Calculated properties

Within rev-vdW-DF2, Co(acac) adsorbed on Co/Si-terminated CoSi2(110) (acac: acetylacetonate) is found to have a shortest adsorbate-to-substrate Co–Si bond distance of 2.29 Å, a shortest adsorbate-surface Co-Co bond length of 2.58 Å, a shortest adsorbate-to-substrate O–Co bond distance of 1.99 Å, a shortest adsorbate-to-substrate C–Si bond distance of 1.98 Å, a shortest adsorbate-to-substrate O–Si bond distance of 1.69 Å and a longest C-C bond length in the adsorbate of 1.52 Å.